Formula; System; Theory; Remark; Fermi contact term for ¹¹⁵In [MHz]; Smallest-magnitude principal value of the ¹¹⁵In hyperfine tensor [MHz]; A_mid(¹¹⁵In) (hyperfine principal value of intermediate magnitude) [MHz]; Principal ¹¹⁵In hyperfine coupling constant of greatest magnitude [MHz]
InGaZnO4 in a low-density amorphous state at 4.75 g/cm³; "In atom (neighbours O at 2.05, 2.11, 2.13, 2.14 and 2.23 Å; nearest metal Zn at 2.94 Å; 4.37 Å from the defect) at an O vacancy holding one H (charge 0; as H on metal; the missing O was bonded to 2 In, 1 Ga and 1 Zn; nearest metals In at 1.9 Å, In at 2.5 Å, Zn at 2.6 Å, Ga at 2.9 Å and Zn at 3.4 Å)"; HSE06 on r2SCAN geometries; "not checked against measurements; a learned potential made the glass; it may ionize in a larger cell; this method's Ga and In couplings were 30 to 70% too small in two measured radicals; the isotropic part lacks core polarization; this form is never the stable one in HSE06"; 152; 150; 151; 154
amorphous oxide with a metal composition of In:Ga:Zn = 2:3:1; "In atom (neighbours O at 2.09, 2.09, 2.10, 2.12 and 2.27 Å; nearest metal Zn at 3.25 Å; 4.39 Å from the defect) at an O vacancy holding one H (charge 0; as H on metal; the missing O was bonded to 1 In, 2 Ga and 1 Zn; nearest metals Ga at 1.9 Å, Zn at 2.1 Å, Ga at 2.5 Å, In at 2.7 Å and Ga at 3.3 Å)"; LAK on r2SCAN geometries; "not checked against measurements; a learned potential made the glass; it may ionize in a larger cell; the isotropic part lacks core polarization; this form is never the stable one in HSE06"; 303; 299; 299; 311